| compound | space group | case | theory | remark | result |
|---|---|---|---|---|---|
| Ca2Cu2Ga | - | (100) film, ~8 Å thick | HISS | - | density of states within about 0.2 eV of the Fermi level 0.287 states/eV per atom |
| RhAu4 | - | (101) film, film thickness ~10 Å, {531}-oriented with respect to the parent cubic axes, Pt in place of the outermost Au | hybrid DFT (HSE06) | doubtful | density of states within about 0.2 eV of the Fermi level 0.430 states/eV per atom |
| InGa3Al2P6 | Pmm2 | S substituting for P (site 6 of 6), 8.33% S | DFT (r2SCAN) | - | theoretical widest gap near the Fermi level 1.585 eV; theoretical gap between filled and empty levels 0.000 eV |
| ordered NbAs0.5P0.5 | C2 | substitutional bismuth on the phosphorus site (site 2 of 2), on 1 of 9 sublattice sites | DFT (LDA) | - | theoretical gap between filled and empty levels 0.000 eV |
| RuNi5 | Pmmn | - | PET-OMat-S (machine-learned potential) | - | formation energy 0.08 eV/atom |
| SrPb2B3P3O15 | C2 | - | revTPSS | doubtful: it includes the strain energy of another functional's geometry | energy of mixing from PbBPO5 and SrBPO5 in the P3221 structure -0.566 meV/atom |
| Cd4MgZn3O8 | P1 | - | DFT (PBEsol) | - | volume 13.7 Å³/atom |
| AgAl | I4mm | neutral Ag vacancy (site 2 of 4), 24-atom cell, Al-rich | r2SCAN+D3(BJ) | - | formation energy 0.82 eV |
| Ta3MoAs3P | Cm | - | DFT (PBEsol) | - | volume 16.3 Å³/atom |
| rhombohedral LaCuO3 | - | - | PBEsol+U | - | density of states within about 0.4 eV of the Fermi level 0.268 states/eV per atom |
| YBiO2I2 | - | sheet | DFT (PBEsol) | - | theoretical widest gap near the Fermi level 1.938 eV; theoretical gap between filled and empty levels 1.938 eV |
| Cu3AgNb4O12 | P1 | - | DFT (PBEsol) | - | volume 11.1 Å³/atom |
| Mo7CrN8 | P3m1 | substitutional fluorine on the nitrogen site (site 4 of 4), 12.5% F doping | PBEsol+DMFT | - | largest lasting moment of a d shell in the paramagnet 0.529 μB; largest instantaneous moment of a d shell 1.953 μB |
| B2CS | I-42d | - | DFT (PBEsol) | - | bulk modulus 222 GPa |
| YGaI2Cl2 | P-1 | - | hybrid DFT (HSE06) | - | theoretical band gap 2.56 eV |
| V6CrOs3Ru2 | Immm | - | DFT (r2SCAN) | - | mean distance from Os to its 8 nearest neighbours 2.582 Å |